DFT results

According to DFT-r2SCAN, the (211) surface of CeRu4P12 (Im-3) (ending in half a plane of P over P and CeRu2, from the bulk band edges) has an electron affinity χ of 4.01 eV.
According to DFT-HSE06, the (100) surface of K2Na(NH2)3 (P42/m) (ending in Na over 2 H (out of NaNH2), 2 H, 3 N, 2 H and 4 K, from the bulk band edges) has an electron affinity χ of 1.37 eV.
According to DFT-HSE06, the (001) face of BaGd2PdO5 (P4/mbm) (outermost layer a half-occupied layer of O, subsurface Gd2O, from the bulk band edges) has an electron affinity χ of 2.86 eV.
At the DFT-r2SCAN level, the (0001) face of BiB2O4F (P32) (outermost layer O, subsurface 2 O, from the bulk band edges) shows an electron affinity χ of 1.69 eV.
According to r2SCAN+rVV10, the (001) face of ZnSb2F12 (P-1) (outermost layer F, subsurface F, F and Sb, from the bulk band edges) has an electron affinity χ of 6.17 eV.
According to DFT-HSE06, the (110) face of Cu2InO4 (I41/a) (outermost layer O, subsurface In, from the bulk band edges) has an electron affinity χ of 5.56 eV.
At the DFT-HSE06 level, the (010) face of Ba5Mo2N7 (P-1) (outermost layer Ba, subsurface N, from the bulk band edges) (remark: The ionisation energy lies outside the usual range, so it may be wrong) shows an electron affinity χ of 0.18 eV.
Experiment gives Ta2O5 (phase not stated) an electron affinity of 3.3 eV. At the DFT-HSE06 level, the (203) face of Ta2O5 (Pmma) (outermost layer 2 O, subsurface TaO2, from the bulk band edges) shows an electron affinity χ of 3.70 eV.
At the DFT-HSE06 level, the (100) face of Ca2BeSi2O7 (P-421m) (outermost layer CaO, subsurface SiO, from the bulk band edges) shows an electron affinity χ of -1.27 eV.
Experiment gives Sb2Se3 (Pnma) an electron affinity of 4.15 eV. At the r2SCAN+rVV10 level, the (01-12) face of Sb2Se3 (R-3c) (outermost layer Se, subsurface Sb, from the bulk band edges) shows an electron affinity χ of 4.38 eV.
At the DFT-HSE06 level, the (100) surface of Na2Pd(NO3)4 (P21/c) (ending in O over O and N, from the bulk band edges) shows an electron affinity χ of 3.60 eV.
According to DFT-HSE06, the (001) face of Ba3PtS2 (Immm) (outermost layer a half-occupied layer of BaPt, subsurface BaS, from the bulk band edges) has an electron affinity χ of 1.83 eV.